Y₂MnPt₃Si₄ (P-4m2), neutral platinum-site vacancy (4-fold site), cell size N_atoms = 30; PBEsol; DOS near EF (about ±0.4 eV) 0.546 states/eV per atom; spin polarization P close to the Fermi level -18.55 %; total spin magnetic moment of the cell 4.258 Bohr magnetons; largest on-site spin moment 2.201 Bohr magnetons
Ba4In2O (P21/m); HSE12; DOS near EF (about ±0.4 eV) 0.528 states/eV per atom
orthorhombic MnAl₆, cadmium-on-manganese substitution, on 1 of 6 sublattice sites; HSEsol; DOS near EF (about ±0.4 eV) 0.249 states/eV per atom
Zr3Ti4N7 (R-3m), V substituting for Zr (site 2 of 2), 16.7% V; r2SCAN; DOS near EF (about ±0.4 eV) 0.415 states/eV per atom
Cu₂CdGeSe₂Te₂ (Fmm2); HSE06; DOS near EF (about ±0.4 eV) 0.011 states/eV per atom
ZrNb₂MoN₄ (P3m1); AM05; DOS near EF (about ±0.4 eV) 0.371 states/eV per atom
Sn₈Si₇C (P1); PBEsol; DOS near EF (about ±0.4 eV) 0.184 states/eV per atom
Pt₅AlSn (P4/mmm); v2-sregTM; DOS near EF (about ±0.4 eV) 0.496 states/eV per atom
HfZr₄MoN₆ (Pm), neutral nitrogen-site vacancy (next to 1 Hf and 5 Zr), cell size N_atoms = 24; r2SCAN; DOS near EF (about ±0.4 eV) 0.385 states/eV per atom
Ti₄Ir₂Co₄NiPtAl₄ (I-42m); N12 (remark: doubtful: the average over energy may be far from the value at the Fermi level itself, and can even change the other way); DOS near EF (about ±0.4 eV) 0.661 states/eV per atom
L12 Ni₃Si, rhenium-on-silicon substitution, on 1 of 8 sublattice sites; optB88-vdW; DOS near EF (about ±0.4 eV) 0.647 states/eV per atom
Ni₄AuAl₃ (P4/mmm); PBEsol; DOS near EF (about ±0.4 eV) 0.480 states/eV per atom
Zr2Ti4MoN7 (P-1), neutral Ti vacancy (site 2 of 2), 42-atom cell; LDA; DOS near EF (about ±0.4 eV) 0.397 states/eV per atom
Mg4Zn3 (P63/m); r2SCAN; DOS near EF (about ±0.4 eV) 0.286 states/eV per atom
Ta2Nb3C2N3 (P3m1); HSE06; DOS near EF (about ±0.4 eV) 0.352 states/eV per atom
ε-TiO; HISS; DOS near EF (about ±0.4 eV) 0.060 states/eV per atom